According to DFT-PBE, La2NP (space group R-3m) (biaxial ε_∥ = +1%, (0001) plane) has a strain normal to the (0001) plane of -0.765 %. At the DFT-r2SCAN level, Al4Zr2C5 (space group R-3m) (biaxial ε_∥ = +1.5%, (0001) plane) shows a strain normal to the (0001) plane of -0.586 %. According to DFT-PBEsol, D019 Ti3Ga (space group P63/mmc) (+0.75% biaxial strain in the (0001) plane) has a strain normal to the (0001) plane of -0.433 %. According to DFT-PBEsol, RhCo3Pt (space group R3m) (-0.8% biaxial strain in the (0001) plane) has a strain normal to the (0001) plane of 0.489 %. At the DFT-PBE level, ordered Al0.5Ga0.5P (space group P3m1) (biaxial ε_∥ = +2%, (0001) plane) shows a strain normal to the (0001) plane of -0.732 %. At the DFT-PBEsol level, CuPt-ordered In0.5Ga0.5As (space group R3m) (biaxial ε_∥ = +4.5%, (0001) plane) shows a strain normal to the (0001) plane of -2.322 %. At the DFT-PBEsol level, ZrWC2 (space group P-6m2) (-1.2% biaxial strain in the (0001) plane) shows a strain normal to the (0001) plane of 0.463 %. At the rVV10 level, Pb2SnI6 (space group P-3m1) (biaxial ε_∥ = +3%, (0001) plane) shows a strain normal to the (0001) plane of -3.264 %. According to DFT-PBE, TiSiC2 (space group P6_3mc) (biaxial ε_∥ = +2%, (0001) plane) has a strain normal to the (0001) plane of -1.890 %. At the DFT-PBE level, GaAlN2 (space group P3m1) (-3.6% biaxial strain in the (0001) plane) shows a strain normal to the (0001) plane of 1.692 %. At the PBE+D3(BJ) level, antimony trisulfide (space group R-3m) (biaxial ε_∥ = +2.4%, (0001) plane) shows a strain normal to the (0001) plane of -2.523 %. According to DFT-PBE, NbMoCN (space group R3m) (biaxial ε_∥ = -3%, (0001) plane) has a strain normal to the (0001) plane of 2.886 %.